First-principles data

With harmonic transition-state theory on RPBE//rev-vdW-DF2, we obtain for the reaction Rh(C2H4)2(Cp)* → Rh(C2H4)2* + (Cp)* on Rh(111) precovered with 10.2 O per nm² (1.57 nm² cell) (remark: includes a transfer of charge that depends on the cell, and is probably overstated; the barrier may be too high, as the path starts above the reactants' lowest state; DFT didn't follow the whole path; may be too fast, as any rise to the separated fragments isn't counted; the reactant is unbound in this method, so this means little) a log10 of the forward rate constant in s⁻¹ (200 °C) of -3.5, a log10 of the forward rate constant in s⁻¹ (300 °C) of -0.7 and a log10 of the forward rate constant in s⁻¹ (400 °C) of 1.3.
Calculations on the reaction MoO2(acac)2* → MoO2(CH3C(O)CC(CH3)O)(acac)* + H* on Mo(110) precovered with 24.0 B per nm² (1.75 nm² cell, acac: acetylacetonate) with harmonic transition-state theory on rev-vdW-DF2 (remark: this method missed its lab check on clean surfaces' barriers; a ligand has nearly left the adsorbed molecule; the barrier may be too high, as the path starts above the reactants' lowest state; the search may have missed a lower arrangement of the layer; may be too fast, as any rise to the separated fragments isn't counted) yield a log10 of the forward rate constant in s⁻¹ (200 °C) of -4.3, a log10 of the forward rate constant in s⁻¹ (300 °C) of -1.3 and a log10 of the forward rate constant in s⁻¹ (400 °C) of 0.9.